DFT results

The H-B pair (H$_\text{i}$–B$_\text{Ga}$) in GaAs (charge -1, atom: As with 3 Ga at 2.41 to 2.42 Å, 2.2 Å from the defect) was studied in HSE06 ΔSCF on r2SCAN geometries (remark: such values missed their lab check; one k-point can split like atoms by about 0.3 eV), where its As 3d binding energy shift with respect to the pristine bulk equals -0.94 eV. Within r2SCAN ΔSCF on HSE06 geometries, an As atom (bonded to 1 Ga at 2.49 Å, 1 As at 2.50 Å and 1 In at 2.63 Å; 0.0 Å from the defect's centre; 1.0 Å into the In0.5Ga0.5As from the interface) at an As dangling bond (backed by one As, one Ga and one In) (charge -1; 1.0 Å into the In0.5Ga0.5As from the interface) in a stack of Al2O3 on As-terminated In0.5Ga0.5As(001) (remark: atoms' shifts narrowly missed their lab check; one small model of the interface; the alloy is an ordered stand-in) is found to have an As 3d BE shift (reference: mean line position inside defect-free In$_{0.5}$Ga$_{0.5}$As) of -0.22 eV. Within HSE06 ΔSCF, an As atom (bonded to 1 Al at 2.41 Å and 2 Ga at 2.42 to 2.43 Å; 0.7 Å into the GaAs from the interface) in a stack of Al2O3 on As-terminated GaAs(001) (remark: atoms' shifts narrowly missed their lab check; one small model of the interface) is found to have an As 3d XPS peak shift toward higher binding energy from the average position inside the GaAs of -0.59 eV. An As substitutional on Zn (As$_\text{Zn}$) in ZnO (charge +1, atom: As with 3 O at 1.84 Å, part of the defect) was studied in PBEsol ΔSCF on r2SCAN geometries (remark: such values missed their lab check), where its As 3d core-level shift with respect to As_Zn in the +3 charge state equals -1.88 eV.